DFT results

Within EAM (force field), ordered Zr$_{0.5}$Ti$_{0.5}$Ni$_{2}$ (Cmmm) (remark: doubtful: it relaxed to a cell whose proportions differ from the given one's by over 8%) is found to have a modulus of rigidity (Hill average) of 44.41 GPa, an aggregate Young's modulus Y (VRH) of 120.3 GPa, a polycrystalline Poisson's ratio ν (Hill average) of 0.354, a longitudinal acoustic velocity (polycrystalline average) of 5.036 km s⁻¹, a shear sound speed (polycrystalline) of 2.393 km s⁻¹ and a Debye temperature from elastic wave velocities of 337.9 K. Within DFT (PBEsol), Li$_{2}$Se$_{2}$AsPS$_{2}$ (Pm) (superlattice with 2/2 periodicity) is found to have a volume per atom of 19.1 Å3/atom. Within DFT (PBEsol), Pb$_{3}$SeSI$_{2}$ (P2/m) (superlattice with 2/2 periodicity) is found to have an E$_{f}$ of -0.64 eV per atom. TaCoIr (Pmmm) (superlattice with 1/1 periodicity) was studied in DFT (r2SCAN), where its average distance between Co and its 12 nearest neighbours equals 2.692 Å. Within DFT (r2SCAN), PbSe2 (Pnnm) is found to have a median energy of optical excitations of 3.329 eV. Within r²SCAN+D3(BJ), ordered Sn$_{0.5}$Ge$_{0.5}$Se$_{2}$ (P222$_{1}$) (superlattice with 4/4 periodicity) is found to have a median energy of optical excitations of 4.960 eV. LaCuZn$_{2}$Ge (Imm2) was studied in DFT (r2SCAN), where its volume per atom equals 18.7 Å3/atom. Within DFT (PBEsol), ordered Mg$_{0.5}$Cd$_{0.5}$Te (Pmmm) (superlattice with 3/3 periodicity) is found to have a R(589 nm) of 39.73 %, a real part of the complex refractive index at 589 nm of 4.260, an extinction coefficient at 589 nm of 0.777, a real part of the complex refractive index at 193 nm of 1.194 and an extinction coefficient at 193 nm of 2.409. ordered TaMo$_{1.5}$W$_{1.5}$ (Pmmn) (superlattice with 2/2 periodicity) was studied in DFT (PBEsol), where its bulk elastic modulus equals 279 GPa. Within DFT (PBEsol), MnNbCo4 (F-43m) (1 + 1 superlattice) is found to have a total magnetic moment per atom of 1.19 μB/atom. Within MVS, Co$_{4}$Ni (Immm) is found to have a total magnetic moment per atom of 1.59 μB/atom. CuIrAl4 (Pmmn) (2 + 2 superlattice) was studied in HSE12s, where its density of states within about 0.4 eV of the Fermi energy equals 0.336 states/eV per atom. Ca$_{2}$PN$_{3}$ (Cmc2$_{1}$) was studied in DFT (r2SCAN), where its crystal density equals 3.073 g/cm3, its average nearest-neighbor distance ⟨d$_{NN}$⟩ equals 1.883 Å, its lattice parameter a equals 10.83 Å, its cell parameter along the b axis equals 6.146 Å, its length of lattice vector c equals 4.971 Å and its average distance between Ca and its 4 nearest neighbours equals 2.417 Å. ordered Si$_{0.5}$Ge$_{0.5}$O$_{2}$ (P2$_{1}$) (superlattice with 2/2 periodicity) was studied in hybrid DFT (HSE06), where its average distance between Si and its 4 nearest neighbours equals 1.612 Å and its average distance between Ge and its 4 nearest neighbours equals 1.732 Å. TiTaRuNi$_{3}$ (R3m) was studied in HSEsol, where its volume per atom equals 12.8 Å3/atom. delafossite CuScO2 (R-3m) was studied in MS2, where its median energy of optical excitations equals 5.470 eV. Within r²SCAN+D3(BJ), 1T-HfS2 (P-3m1) is found to have a directionally averaged hole effective mass (harmonic mean) of 0.785 m_0. LuScH2Br4 (P-3m1) (2 + 2 superlattice) was studied in r²SCAN+D3(BJ), where its directionally averaged hole effective mass (harmonic mean) equals 2.458 m_0. Within AM05, TiAlB$_{4}$ (P6/mmm) (superlattice with 2/2 periodicity) is found to have a density of states within about 0.4 eV of the Fermi energy of 0.202 states/eV per atom. Within DFT (PBEsol), Na$_{2}$ZnFeF$_{6}$ (Amm2) (superlattice with 2/2 periodicity) is found to have a largest on-site spin moment of 3.551 μB. Within DFT (PBEsol), Pd$_{4}$Ag$_{2}$ZnHg (Pmmm) (superlattice with 3/3 periodicity) is found to have a density of states within about 0.4 eV of the Fermi energy of 0.257 states/eV per atom. Within DFT (PBEsol), Hf$_{2}$Ta$_{2}$InGa (P2/c) (superlattice with 2/2 periodicity) is found to have a computed band gap E$_{g}$ of 0.00 eV. Within DFT (LDA), MoWIrPt$_{5}$ (Amm2) (superlattice with 1/1 periodicity) (remark: doubtful: it includes the strain energy of another functional's geometry) is found to have an E$_{f}$ of -0.23 eV per atom. Within DFT (r2SCAN), CuAl$_{2}$Ru$_{2}$ (P2/c) (superlattice with 2/2 periodicity) is found to have an E$_{f}$ of -0.26 eV per atom. Within DFT (PBEsol), TiMn$_{2}$B (Cmcm) is found to have a density of states within about 0.4 eV of the Fermi energy of 0.861 states/eV per atom, a spin polarisation near the Fermi level of 2.20 % and a largest on-site spin moment of 0.223 μB. Within DFT (r2SCAN), Zn4TeSSe2 (I-4) (1 + 1 superlattice) is found to have a volume per atom of 23.2 Å3/atom. Within PET-OMat-S (machine-learned potential), CoCu$_{2}$Al$_{2}$ (Imm2) is found to have a volume per atom of 12.7 Å3/atom. NaLiB2C2 (P-3m1) (3 + 3 superlattice) was studied in DFT (PBEsol), where its volume per atom equals 8.5 Å3/atom. Within MACE-MPA-0 (machine-learned potential), Sr$_{3}$Ca$_{3}$Sn$_{2}$O (P3m1) (superlattice with 1/1 periodicity) is found to have a Debye temperature from elastic wave velocities of 240.9 K. Within DFT (PBEsol), MgCo$_{2}$Zn$_{3}$SnSi (P3m1) (superlattice with 1/1 periodicity) is found to have a density of states within about 0.4 eV of the Fermi energy of 0.418 states/eV per atom. RbBaP (F-43m) was studied in vdW-DF-cx, where its computed band gap E$_{g}$ equals 0.94 eV. SrZn$_{2}$Bi$_{2}$ (I4/mmm) was studied in DFT (r2SCAN), where its crystal density equals 7.718 g/cm3, its average nearest-neighbor distance ⟨d$_{NN}$⟩ equals 2.867 Å, its lattice parameter a equals 5.035 Å, its length of lattice vector c equals 10.80 Å and its average distance between Sr and its 16 nearest neighbours equals 3.723 Å.